Calculated properties

## amorphous multicomponent oxide with In, Ga and Zn cations in a mole ratio of 5:1:3, In atom (bonded to 5 O; 3.09 Å from the defect) at interstitial H (charge +1; as a hydroxyl; nearest metals Zn at 2.4 Å, In at 2.6 Å, Ga at 2.6 Å, In at 2.8 Å and In at 3.1 Å)
r2SCAN results
remark: such values missed their lab check, which had only other elements; a learned potential made the glass
nuclear quadrupole interaction constant C_Q(¹¹⁵In): 217 MHz
quadrupolar asymmetry: 0.54

## amorphous In-Ga-Zn oxide (In:Ga:Zn = 2:1:1), In atom (bonded to 6 O; 3.15 Å from the defect) at interstitial H (charge -1; as H on metal; nearest metals Zn at 1.7 Å, In at 2.0 Å, Ga at 2.7 Å, In at 3.2 Å and In at 3.3 Å)
LAK on r2SCAN geometries results
remark: such values missed their lab check, which had only other elements; a learned potential made the glass; usually not the lowest form at this charge
nuclear quadrupole interaction constant C_Q(¹¹⁵In): 204 MHz

## In-Ga-O in the amorphous phase (In:Ga at. ratio 3:1), In atom (bonded to 5 O; 3.67 Å from the defect) at an O vacancy (charge +2; the missing O was bonded to 4 In; nearest metals In at 2.0 Å, In at 2.2 Å, In at 2.3 Å, In at 3.0 Å and Ga at 3.2 Å)
HSE06 on r2SCAN geometries results
remark: such values missed their lab check, which had only other elements; a learned potential made the glass
nuclear quadrupole interaction constant C_Q(¹¹⁵In): -192 MHz

## amorphous InGaZnO4, In atom (bonded to 6 O; 2.85 Å from the defect) at interstitial H (charge +1; as a hydroxyl; nearest metals In at 2.6 Å, In at 2.6 Å, In at 2.8 Å, Ga at 3.3 Å and In at 3.3 Å)
r2SCAN results
remark: such values missed their lab check, which had only other elements; a learned potential made the glass
nuclear quadrupole interaction constant C_Q(¹¹⁵In): 219 MHz
quadrupolar asymmetry: 0.76

## amorphous multicomponent oxide with In, Ga and Zn cations in a mole ratio of 1:1:2, In atom (bonded to 5 O at 2.04 to 2.23 Å), quenched, defect-free, sample ID 2
HSE06 on r2SCAN geometries results
remark: such values missed their lab check, which had only other elements; a learned potential made the glass; the sign means little, as η is near 1
nuclear quadrupole interaction constant C_Q(¹¹⁵In): -331 MHz

## In-Zn-O in the amorphous phase (In:Zn at. ratio 5:1), In atom (bonded to 6 O; 3.35 Å from the defect) at an O vacancy holding one H (charge +1; as H on metal; the missing O was bonded to 4 In; nearest metals In at 2.2 Å, In at 2.3 Å, In at 2.5 Å, In at 2.7 Å and Zn at 2.9 Å)
HSE06 on r2SCAN geometries results
remark: such values missed their lab check, which had only other elements; a learned potential made the glass
nuclear quadrupole interaction constant C_Q(¹¹⁵In): 185 MHz

## In-Ga-O in the amorphous phase (In:Ga at. ratio 2:1), In atom (bonded to 6 O; 3.96 Å from the defect) at an O vacancy (charge +2; the missing O was bonded to 1 In and 2 Ga; nearest metals Ga at 2.1 Å, In at 2.4 Å, Ga at 2.6 Å, In at 3.3 Å and In at 3.3 Å)
r2SCAN results
remark: such values missed their lab check, which had only other elements; a learned potential made the glass; the sign means little, as η is near 1
nuclear quadrupole interaction constant C_Q(¹¹⁵In): 108 MHz
quadrupolar asymmetry: 0.91

## In-Zn-O in the amorphous phase (In:Zn at. ratio 2:1), In atom (bonded to 6 O; 3.07 Å from the defect) at interstitial H (charge -1; as a hydroxyl; nearest metals Zn at 2.2 Å, In at 2.6 Å, Zn at 2.9 Å, In at 3.1 Å and In at 3.1 Å)
LAK on r2SCAN geometries results
remark: such values missed their lab check, which had only other elements; a learned potential made the glass; the structure isn't a minimum in HSE06; it may ionize in a larger cell; metals trap two of the electrons, and in HSE06 such forms are almost never as stable as charge +1; includes a lasting rearrangement of the glass
nuclear quadrupole interaction constant C_Q(¹¹⁵In): -126 MHz

## amorphous In-Ga oxide (In:Ga = 1:1), In atom (bonded to 5 O; 2.86 Å from the defect) at interstitial H (charge +1; as a hydroxyl; nearest metals Ga at 2.4 Å, In at 2.7 Å, Ga at 2.8 Å, In at 2.9 Å and In at 3.1 Å)
HSE06 on r2SCAN geometries results
remark: such values missed their lab check, which had only other elements; a learned potential made the glass; includes a lasting rearrangement of the glass
nuclear quadrupole interaction constant C_Q(¹¹⁵In): 323 MHz

## amorphous multicomponent oxide with In, Ga and Zn cations in a mole ratio of 5:1:6, In atom (with a share of the trapped electrons; neighbours O at 2.12, 2.13 and 2.28 Å; nearest metal Zn at 2.59 Å; 2.67 Å from the defect) at interstitial H (charge -1; as a hydroxyl; nearest metals In at 2.6 Å, Zn at 2.6 Å, In at 2.7 Å, Zn at 2.7 Å and In at 2.8 Å)
LAK on r2SCAN geometries results
remark: such values missed their lab check, which had only other elements; a learned potential made the glass; the structure isn't a minimum in HSE06; it may ionize in a larger cell; metals trap two of the electrons, and in HSE06 such forms are almost never as stable as charge +1
nuclear quadrupole interaction constant C_Q(¹¹⁵In): -341 MHz
quadrupolar asymmetry: 0.74

## In-Zn-O in the amorphous phase (In:Zn at. ratio 1:1), In atom (bonded to 5 O; to 6 O without the defect; 2.34 Å from the defect) at an O vacancy (charge 0; the missing O was bonded to 2 In and 2 Zn; nearest metals Zn at 1.6 Å, In at 2.0 Å, Zn at 2.1 Å, In at 2.3 Å and Zn at 3.4 Å)
HSE06 on r2SCAN geometries results
remark: such values missed their lab check, which had only other elements; a learned potential made the glass; it may ionize in a larger cell
nuclear quadrupole interaction constant C_Q(¹¹⁵In): -251 MHz

## amorphous In-Ga-Zn oxide (In:Ga:Zn = 10:1:1), In atom (neighbours O at 2.07, 2.09, 2.12, 2.18 and 2.22 Å; nearest metal Zn at 3.30 Å; 2.28 Å from the defect) at an O vacancy (charge +2; the missing O was bonded to 3 In and 1 Zn; nearest metals Zn at 2.1 Å, In at 2.2 Å, In at 2.3 Å, In at 2.3 Å and Ga at 3.4 Å)
r2SCAN results
remark: such values missed their lab check, which had only other elements; a learned potential made the glass
nuclear quadrupole interaction constant C_Q(¹¹⁵In): 253 MHz
quadrupolar asymmetry: 0.51

## amorphous multicomponent oxide with In, Ga and Zn cations in a mole ratio of 1:1:4, In atom (bonded to 5 O at 2.00 to 2.29 Å), quenched, defect-free, sample ID 3
r2SCAN results
remark: such values missed their lab check, which had only other elements; a learned potential made the glass
nuclear quadrupole interaction constant C_Q(¹¹⁵In): -203 MHz
quadrupolar asymmetry: 0.47

## amorphous multicomponent oxide with In, Ga and Zn cations in a mole ratio of 2:1:2, In atom (bonded to 5 O; 2.70 Å from the defect) at interstitial H (charge -1; as a hydroxyl; nearest metals In at 2.6 Å, Zn at 2.7 Å, In at 2.7 Å, In at 2.7 Å and In at 2.8 Å)
HSE06 on r2SCAN geometries results
remark: such values missed their lab check, which had only other elements; a learned potential made the glass; it may ionize in a larger cell; metals trap two of the electrons, and in HSE06 such forms are almost never as stable as charge +1; includes a lasting rearrangement of the glass
nuclear quadrupole interaction constant C_Q(¹¹⁵In): 312 MHz

## amorphous In2O3, In atom (bonded to 5 O at 2.04 to 2.22 Å), defect-free, quenched sample 2
LAK on r2SCAN geometries results
remark: such values missed their lab check, which had only other elements; a learned potential made the glass
nuclear quadrupole interaction constant C_Q(¹¹⁵In): -185 MHz

## amorphous In-Ga-Zn oxide (In:Ga:Zn = 2:2:1), In atom (bonded to 6 O; 3.23 Å from the defect) at interstitial H (charge -1; as H on metal; nearest metals Zn at 1.8 Å, In at 1.8 Å, Ga at 2.5 Å, Ga at 3.1 Å and In at 3.2 Å)
HSE06 on r2SCAN geometries results
remark: such values missed their lab check, which had only other elements; a learned potential made the glass; usually not the lowest form at this charge
nuclear quadrupole interaction constant C_Q(¹¹⁵In): -397 MHz